Calculated properties

Task: estimate the HSE06 (partly with r2SCAN force constants) + T-matrix and Boltzmann transport result for a H-on-C substitution (HC) in 3C-silicon carbide (space group No. 216) (1E20 defects/cm3 of charge +1, H shifted off its lattice site (interstitial-like, adjacent vacancy), phonon scattering by carriers not included) (remark: the same calculation in r2SCAN missed its lab check on dopants that give free carriers; may not be converged in the phonon mesh; from a small supercell, whose images affect the defect strongly).
Answer: LTC at 300 K with the defect modelled solely by its mass difference ΔM 511 W/m-K

Task: estimate the HSE06 (partly with r2SCAN force constants) + T-matrix and Boltzmann transport result for Ta on Al's site in alpha-Al2O3 (space group R-3c) (charge +2, no free-carrier scattering, 1e20 defects/cm³) (remark: the same calculation in r2SCAN missed its lab check on dopants that give free carriers; the defect's scattering is probably a little low; may not be converged in the phonon mesh).
Answer: 300 K lattice thermal conductivity k<sub>⊥c</sub> 24.0 W/m-K and κ<sub>L</sub> ∥ c at 300 K 24.9 W/m-K

Task: estimate the PBEsol (partly with r2SCAN force constants) + T-matrix and Boltzmann transport result for a Hf-on-Al substitution (HfAl) in aluminum nitride (AlN) (defects of charge +1 at 1×10²⁰ cm⁻³, no scattering by free electrons or holes, mean over crystal directions) (remark: the same calculation in r2SCAN missed its lab check on dopants that give free carriers; the defect's scattering is probably a little low).
Answer: LTC at 300 K with a 20 nm boundary MFP 27.9 W/m-K, LTC at 300 K with a 100 nm boundary MFP 55.3 W/m-K and LTC at 300 K with a 1000 nm boundary MFP 78.6 W/m-K

Q: What does r2SCAN + T-matrix and Boltzmann transport give for Cl at an interstitial site (Cl<sub>i</sub>) in diamond (carbon) (q = +1, n<sub>def</sub> = 1 × 10²⁰ cm⁻³, no scattering by free carriers) (remark: this method missed its lab check on dopants that give free carriers)?
A: The LTC at 300 K with a 20 nm boundary MFP is 57.3 W/m-K, the LTC at 300 K with a 100 nm boundary MFP is 137 W/m-K and the LTC at 300 K with a 1000 nm boundary MFP is 239 W/m-K.